Computed values

crystal  space group  system  method  remark  result
Hf2 Zr7  P6̄2m  (101̄0) surface, 14.9 Å thin film  PBEsol  -  D(E) averaged from about 0.2 eV below to about 0.2 eV above EF 1.333 states/eV per atom
Sc6BiO12  R-3  (10-11) surface, 11.9 Å film  SG4  -  D(E) averaged from about 0.2 eV below to about 0.2 eV above EF 0.493 states/eV per atom
C1 Cr2 Si2 Y2  C2/m  (100) surface, 12.8 Å thin film  optPBE-vdW  -  D(E) averaged from about 0.2 eV below to about 0.2 eV above EF 0.712 states/eV per atom; near-EF spin polarization 4.14 %; maximum local spin moment 3.089 Bohr magnetons
Au2 Pd1 Sn6  C2/m  (100) surface, 20.2 Å thin film  HSE06  -  D(E) averaged from about 0.2 eV below to about 0.2 eV above EF 0.386 states/eV per atom
La1 N2  Fm3̄m  -  PBEsol  -  D(E) averaged from about 0.2 eV below to about 0.2 eV above EF 1.363 states/eV per atom; ⟨vF⟩ 3.063 10⁵ m/s
Ba2Pd6SiAs  R-3m  -  PBEsol  -  D(E) averaged from about 0.2 eV below to about 0.2 eV above EF 0.404 states/eV per atom; Hill shear modulus 27.37 GPa; VRH Young's modulus 75.25 GPa; c11 152.4 GPa; c12 77.83 GPa; c13 76.64 GPa
Ba2 Pt3  Cmce  -  BEEF-vdW  -  D(E) averaged from about 0.2 eV below to about 0.2 eV above EF 0.330 states/eV per atom
Pt3 W1  P6₃/mmc  -  LDA  -  D(E) averaged from about 0.2 eV below to about 0.2 eV above EF 0.596 states/eV per atom
WMn2Ga  Fm-3m  -  HSE06  doubtful: the run may have ended in a false, metastable or unconverged electronic or spin state  D(E) averaged from about 0.2 eV below to about 0.2 eV above EF 0.392 states/eV per atom; near-EF spin polarization -99.92 %; maximum local spin moment 0.875 Bohr magnetons
Ba1 In1 Sn1 Zn2  P4/nmm  (100) surface, 4.6 Å thin film  vdW-DF-C09  -  D(E) averaged from about 0.2 eV below to about 0.2 eV above EF 0.587 states/eV per atom
Co1 Fe1 Ni3  Cmcm  (001) surface, 6.9 Å thin film  PBEsol  -  D(E) averaged from about 0.2 eV below to about 0.2 eV above EF 1.028 states/eV per atom; near-EF spin polarization -65.72 %; maximum local spin moment 2.974 Bohr magnetons
Hf4C2AsTe  P-6m2  (11-20) surface, 5.1 Å film  r2SCAN  -  D(E) averaged from about 0.2 eV below to about 0.2 eV above EF 0.568 states/eV per atom
La2 Mg1 Y1  P4mm  (110) surface, 7.8 Å thin film  HSE06  -  D(E) averaged from about 0.2 eV below to about 0.2 eV above EF 1.105 states/eV per atom
Sb4 Sc5 Te1  I4/m  -  TASK  -  D(E) averaged from about 0.2 eV below to about 0.2 eV above EF 0.244 states/eV per atom
Co1 Hf1 Ru1 Sc1  F4̄3m  -  HISS+SOC  -  D(E) averaged from about 0.2 eV below to about 0.2 eV above EF 0.132 states/eV per atom
Ni2 Pd2 Zn3  R3̄m  (101̄1) surface, 10.5 Å thin film  HSE06  -  D(E) averaged from about 0.2 eV below to about 0.2 eV above EF 0.268 states/eV per atom
Ba1 Hg2  Imma  (110) surface, 10.8 Å thin film  r²SCAN+D3(BJ)+SOC  -  D(E) averaged from about 0.2 eV below to about 0.2 eV above EF 0.701 states/eV per atom
Heusler Ni₂MnIn  -  (110) surface, 4.2 Å thin film  AM05  -  D(E) averaged from about 0.2 eV below to about 0.2 eV above EF 0.704 states/eV per atom; near-EF spin polarization -9.91 %; maximum local spin moment 3.820 Bohr magnetons
Al2 In1 Ir3  P4/mmm  -  HSE06  -  D(E) averaged from about 0.2 eV below to about 0.2 eV above EF 0.229 states/eV per atom
In3 Ti1  I4/mmm  -  r²SCAN-L  -  D(E) averaged from about 0.2 eV below to about 0.2 eV above EF 0.530 states/eV per atom; ⟨vF⟩ 4.391 10⁵ m/s
Ag2 Al1 Y1  Fm3̄m  (110) surface, 4.8 Å thin film  LDA  -  D(E) averaged from about 0.2 eV below to about 0.2 eV above EF 0.675 states/eV per atom
Gd1 Pd1 Sb1  P6₃mc  (101̄0) surface, 11.8 Å thin film  r2SCAN  -  D(E) averaged from about 0.2 eV below to about 0.2 eV above EF 0.195 states/eV per atom; near-EF spin polarization 64.67 %; maximum local spin moment 7.105 Bohr magnetons
Pd3 Ti2  Cmcm  (100) surface, 14.1 Å thin film  vdW-DF2  -  D(E) averaged from about 0.2 eV below to about 0.2 eV above EF 1.262 states/eV per atom
Ti3Ru2Sn3  P-62m  (10-10) surface, 6.3 Å film  r2SCAN  -  D(E) averaged from about 0.2 eV below to about 0.2 eV above EF 0.826 states/eV per atom
Er1 F1 S1  P4/nmm  -  PBEsol+U  not the ground state  D(E) averaged from about 0.2 eV below to about 0.2 eV above EF 1.586 states/eV per atom; near-EF spin polarization -84.02 %; maximum local spin moment 2.698 Bohr magnetons
B2 VRu  -  (110) surface, 16.8 Å thin film  r²SCAN+SOC  -  D(E) averaged from about 0.2 eV below to about 0.2 eV above EF 1.329 states/eV per atom
Ga2 Y1 Zn2  I4/mmm  (100) surface, 6.1 Å thin film  r2SCAN  doubtful  D(E) averaged from about 0.2 eV below to about 0.2 eV above EF 0.487 states/eV per atom
D019 MoIr₃  -  -  r2SCAN  -  D(E) averaged from about 0.2 eV below to about 0.2 eV above EF 0.572 states/eV per atom
Nb1 Ni1 P1 Zr1  P2₁/m  (010) surface, 5.3 Å thin film  r²SCAN+rVV10  -  D(E) averaged from about 0.2 eV below to about 0.2 eV above EF 0.930 states/eV per atom
P1 Pd1 Sc1  P6̄2m  (101̄0) surface, 17.0 Å thin film  r2SCAN  -  D(E) averaged from about 0.2 eV below to about 0.2 eV above EF 0.426 states/eV per atom
CaRuCuSi2  -  (100) film, about 8 Å thick, with Mg for the outermost Ca  HSE06  -  D(E) averaged from about 0.2 eV below to about 0.2 eV above EF 0.490 states/eV per atom
NbRh  P21/m  (001) surface, 9.7 Å film  GAM  -  D(E) averaged from about 0.2 eV below to about 0.2 eV above EF 0.922 states/eV per atom